Computed values

A 2D sheet of NbW3S8 (Cm, No. 8) (1-layer) was studied in r2SCAN+rVV10, where its work function equals 5.93 eV.